{"compound": "amorphous In-Ga-Zn-O (In:Ga:Zn = 10:1:1)", "system": "In atom (bonded to 6 O; 3.86 Å from the defect) at an O vacancy (charge +2; the missing O was bonded to 3 In; nearest metals In at 1.7 Å, In at 2.3 Å, In at 2.4 Å, In at 3.1 Å and In at 3.3 Å)", "method": "HSE06 on r2SCAN geometries", "remark": "such values missed their lab check, which had only other elements; a learned potential made the glass; includes a lasting rearrangement of the glass; the sign means little, as η is near 1", "¹¹⁵In quadrupole coupling C_Q (eQV_zz/h) [MHz]": -183}
{"compound": "CH3C(CH2)NC on the Ni/Si-terminated NiSi(111) surface at an initial Si adatom coverage of 13.0 nm⁻²", "system": "1.16 nm² surface supercell", "method": "r2SCAN+rVV10//rev-vdW-DF2", "remark": "the same calculation in rev-vdW-DF2 missed its lab check on clean surfaces; the surface itself rearranges", "formation energy relative to CH4(g), NH3(g) and H2(g) [eV]": 5.34, "change in adsorption energy relative to the clean surface (positive = weaker binding) [eV]": 1.07}
{"compound": "amorphous HfO2 with 6.7 OH per 100 Å² of surface", "system": "inhibitor layer of imidazole (bound by imidazole + OH* → C3H3N2* + H2O), 1.19 nm² supercell, coverage of 0.8 molecules/nm²", "method": "r2SCAN+rVV10", "remark": "one patch of a glass that a learned potential made", "surface coverage θ from the molecules' van der Waals radii": 0.19, "largest gap diameter [Å]": 9.8, "⟨z_top⟩ of the adsorbed molecules relative to the surface [Å]": 2.3}
{"compound": "germanium", "system": "B_Ge, best-case growth conditions for incorporation, μ_B = -0.02 eV and μ_Ge = 0 eV with the elemental standard states as zero", "method": "r2SCAN with HSE06 band edges + a hydrogenic model with r2SCAN's band mass", "remark": "an unsure finite-size correction; not checked against measurements", "formation energy E_f of the defect with charge 0 for a Fermi level at the top of the valence band [eV]": 1.08}
{"compound": "gas-phase dissociative ionization e⁻ + ZrCl3(OtBu) → ZrCl2(OtBu)⁺ + Cl + 2 e⁻", "method": "ωB97M-V//ωB97X-D3(BJ)", "remark": "not checked against measurements", "E_th (thermochemical, 0 K) [eV]": 11.96}
{"compound": "RuAl", "space_group": "Pm-3m", "system": "C trapped at a vacancy of Ru, C next to 2 Al and 3 Ru", "method": "PBEsol on rescaled r2SCAN geometries", "remark": "not checked against measurements; a site further from the vacancy may bind it more", "binding energy E_b between the vacancy and the C interstitial (zero-point vibrations omitted, positive if binding is favourable) [eV]": -0.06, "C–vacancy binding energy (relative to interstitial C, positive for attraction, with r2SCAN ZPE correction) [eV]": -0.06}
{"compound": "CH3CHCHCCH on Al/Ir-terminated IrAl(110)", "method": "detailed balance with unit sticking on RPBE//rev-vdW-DF2", "remark": "the same calculation in rev-vdW-DF2 missed its lab check on binding energies", "log10 of the desorption rate constant in s⁻¹ at 200 °C": 4.1, "log10 of the desorption rate constant in s⁻¹ at 300 °C": 6.9, "log10 of the desorption rate constant in s⁻¹ at 400 °C": 8.8}
{"compound": "exit-channel complex of the gas-phase NbCl5 + Zn(C2H5)2 → Nb(C2H5)Cl4 + Zn(C2H5)Cl ligand exchange", "system": "multiplicity = 1", "method": "PBE0-D3(BJ)//ωB97X-D3(BJ)", "remark": "not checked against measurements", "ΔH(298 K) relative to separated reactants [kJ/mol]": -111.2}
{"compound": "N_O defect in a-In-Ga-Zn-O with a cation ratio of In:Ga:Zn = 2:2:1", "system": "at an O site originally bonded to In at 2.12 Å, Zn at 2.13 Å, In at 2.19 Å, In at 2.25 Å, Fermi level at the conduction band minimum, against ½N2 and ½O2", "method": "r²SCAN", "remark": "a learned potential made the glass; not checked against measurements, and a related check on crystals missed; one site in one model", "energy required to form the defect in charge state +1 [eV]": 5.08, "energy required to form the defect in charge state -1 [eV]": 3.76}
{"compound": "a-InGaZnO4 model prepared by cooling at 3 K/ps", "system": "O atom (bonded to 2 In and 1 Ga; 3.28 Å from the defect) at an O vacancy holding one H (charge -1; as H on metal; the missing O was bonded to 3 In; nearest metals In at 1.9 Å, In at 1.9 Å, In at 2.0 Å, Zn at 2.9 Å and Ga at 3.5 Å)", "method": "r²SCAN", "remark": "such values missed their lab check; a learned potential made the glass; metals trap two of the electrons, and in HSE06 such forms are almost never as stable as charge +1; includes a lasting rearrangement of the glass", "¹⁷O NMR quadrupolar coupling parameter C_Q [MHz]": 5.28, "quadrupolar asymmetry": 0.56}
{"compound": "Hf0.5Zr0.5O2 in the tetragonal P42/nmc structure with Ca replacing 6.25% of the cations, charge-balanced by vacancies on 3.12% of the O sites", "system": "in-plane cell vectors of the polar phase's (111) plane scaled by 0% biaxial strain, own orientation of lowest energy, one special quasi-random Hf15Zr15Ca2O62 cell", "method": "r²SCAN", "remark": "not checked against measurements; the tetragonal cell is distorted, and is tetragonal only on average", "⟨ε_∞⟩": 4.76}
{"compound": "the reaction SiIN(CH3)2* → N(CH3)2* + SiI* on Si-terminated tetragonal MoSi2(112)", "method": "rev-vdW-DF2", "remark": "this method missed its lab check", "transition-state energy relative to the adsorbed reactant [eV]": 0.14}
{"compound": "P1 Ru1 Sc1", "space_group": "P-62m, hexagonal", "system": "r2SCAN-relaxed structure", "method": "LAK", "⟨v_F⟩ [×10⁵ m/s]": 5.93}
{"compound": "H⁺ fragment ion production via e⁻ + IrHF2 → IrF2 + H⁺ + 2e⁻ in the gas phase", "method": "CCSD(T)//ωB97X-D3(BJ)", "remark": "not checked against measurements", "E_th (thermochemical, 0 K) [eV]": 16.43}
{"compound": "(101) surface of α-cristobalite SiO2 with a single-silanol density of 4.9 nm⁻²", "system": "Cl atom (in Cl2HOZr; bonded to Zr; one of 2 alike) of the adsorbed product of the step O-ZrCl3* + H2O → O-ZrCl2(OH)* + HCl (earlier: ZrCl4 binds at O-H and loses Cl as HCl), adsorbate coverage of 0.61 per nm²", "method": "r2SCAN on r2SCAN+rVV10 geometries", "remark": "the product may have lower forms", "atoms-in-molecules (AIM) charge on Cl in the ground state [e]": -0.63, "net Bader charge of the core-ionized chlorine atom, core-hole charge included [e]": 0.10, "Bader electrons gained by the adsorbate upon core-hole creation (overestimates the charge transfer)": 0.15, "full span of initial-state Cl 2p3/2 XPS shifts within the set of like atoms (highest − lowest) [eV]": 0.24}
{"compound": "the reaction Pt(acac)2* → Pt(acac)* + acac* on Pt(111)", "system": "acac: acetylacetonate", "method": "rev-vdW-DF2", "remark": "DFT didn't follow the whole path; the saddle is mainly another motion than the bond's breaking", "platinum-oxygen distance in the activated complex (bond being broken) [Å]": 3.32, "abs(ν_imag) at the TS, rigid slab [1/cm]": 10, "net charge on the adsorbate at the saddle point (Bader partitioning) [e]": 0.09, "zero-point energy correction to the forward activation energy [eV]": -0.09}